At the r2SCAN meta-GGA level, a (11-20) slab of CaLaPd4Ga2 (around 9 angstroms thick, outermost calcium swapped out for strontium) shows a density of states within about 0.2 eV of the Fermi level of 0.562 states/eV per atom. According to HSE06 hybrid DFT, MoNi5 [Cmmm] has a density of states within about 0.2 eV of the Fermi level of 0.461 states/eV per atom. According to r2SCAN meta-GGA, Hf2NiSi2 [P4/mbm] has a density of states within about 0.2 eV of the Fermi level of 0.355 states/eV per atom. According to MVS, the WRu2Si(110) surface [P4/mmm] (slab thickness = 8.1 Å) has a density of states within about 0.2 eV of the Fermi level of 0.699 states/eV per atom.